A (001)-oriented surface of Nb4 Ru1 (space group C2/m) (8.5 Å film) was studied in DFT (PBEsol), where its work function equals 3.77 eV.
Antimony substituting for indium (Sb_{In}) (6-fold site) in In3 Se4 (space group R-3m) (1 in 12) was studied in PET-OMat-S (machine-learned potential) (remark: doubtful: it includes the strain energy of another functional's geometry), where its substitution energy equals 0.75 eV.
Within HISS, a (001)-oriented surface of strontium hexafluorogermanate (SrGeF6) (space group Fm-3m) (12.6 Å film) is found to have a calculated band gap of 9.36 eV.
Within DFT (r2SCAN), a (100)-oriented surface of Fe1 Hf6 Ni1 (space group I4/mmm) (8.9 Å film) is found to have a density of states within about 0.2 eV of the Fermi level of 0.941 states/eV per atom.
Cs2BaThS4 (space group P2/m) was studied in DFT (r2SCAN), where its formation energy equals -2.08 eV per atom.
Palladium substituting for platinum (Pd_{Pt}) in Cu9 Ni1 Pt2 (space group P-3m1) (1 in 6) was studied in DFT (PBEsol), where its substitution energy equals 0.14 eV.
Al8 C3 N4 (space group R-3m) was studied in r2SCAN-L, where its density of states within about 0.4 eV of the Fermi level equals 0.091 states/eV per atom.
Within DFT (PBEsol), Bi1 Ge1 Sc1 Te4 (space group I-4m2) (remark: doubtful: the cell and its end members may not have kept one structure) is found to have an energy of mixing from GeSc2Te4 and GeBi2Te4 in the I-4m2 structure of 24.46 meV/atom.
The (100) surface of VZnGa2 (space group I-4m2) (9.1 Å film) was studied in PET-OMat-S (machine-learned potential), where its surface energy equals 1.53 J/m².
Within DFT (PBEsol), a (100)-oriented surface of Np1 Ru2 Si2 (space group I4/mmm) (4.1 Å film) is found to have a work function of 4.55 eV.
Within rVV10, phosphorus substituting for oxygen (P_{O}) (1-fold site) in Ag1 Cr1 F1 O3 (space group C2/m) (1 in 12) is found to have a net spin moment of the cell of 1 μB and a largest spin moment on one atom of 0.307 μB.
Within SCAN, a (11-20)-oriented surface of Hg1 O3 Pb1 (space group R-3) (5.8 Å film) is found to have an electron affinity of 6.21 eV.
Potassium substituting for barium (K_{Ba}) in Ba2 Ga1 Sr1 (space group P4/mmm) (1 in 16) was studied in vdW-DF (remark: doubtful: it includes the strain energy of another functional's geometry), where its substitution energy equals 0.54 eV.
Within DFT (r2SCAN), gallium substituting for indium (Ga_{In}) (next to 4 P) in Al3 In3 P5 Sb1 (space group Pm) (1 in 6) is found to have a substitution energy of -0.10 eV.
Within DFT (LDA), La6 P2 Se3 Si1 (space group C2/m) is found to have a density of states within about 0.4 eV of the Fermi level of 0.323 states/eV per atom.
Within DFT (PBEsol), As5 Cu6 Sr2 (space group I4/mmm) is found to have a calculated band gap of 0.00 eV.
Within DFT (r2SCAN), a (110)-oriented surface of Al5 Nb1 Rh4 (space group P4/mmm) (4.2 Å film) (remark: doubtful: the k-mesh, or the interpolation on it, may be too coarse) is found to have a density of states within about 0.2 eV of the Fermi level of 0.430 states/eV per atom.
A (11-20)-oriented surface of Br1 Ca4 I1 N2 (space group R-3m) (3.7 Å film) was studied in HISS+SOC, where its calculated smallest direct gap equals 2.266 eV.
The (10-10) surface of YNi2Ga (space group R-3m) (11.8 Å film) was studied in AM05 (remark: doubtful: it includes the strain energy of another functional's geometry), where its surface energy equals 1.83 J/m².
Within DFT (PBEsol), Co1 Ni4 (space group R-3m) is found to have a formation energy of 0.00 eV per atom.
Within HISS, the (0001) surface of Ta3Te4 (space group P63/m) (3.6 Å film) is found to have a work function of 4.21 eV.
Within hybrid DFT (HSE06), a (100) slab of Ni1 Sc1 Sn1 (about 10 Å thick, with Si for the outermost Sn) is found to have a work function of 4.36 eV.
Within PBEsol+SOC, rhodium substituting for scandium (Rh_{Sc}) (8-fold site) in Sc5 Si3 (space group P63/mcm) (1 in 20) is found to have a density of states within about 0.4 eV of the Fermi level of 0.703 states/eV per atom.
Within PET-OMat-S (machine-learned potential), Co1 Mo1 Si1 (space group F-43m) is found to have a longitudinal speed of sound in a polycrystal of 6.100 km/s, a transverse speed of sound in a polycrystal of 3.051 km/s and an elastic Debye temperature of 420.6 K.